DFT results

formula	space group	method	density ρ [g/cm3]	mean nearest-neighbour distance [Å]	lattice parameter a [Å]	avg. NN distance at the Al site (12 neighbors) [Å]
V₃Al₂N	P4₁32	GGA-PBEsol	5.188	2.177	6.563	2.666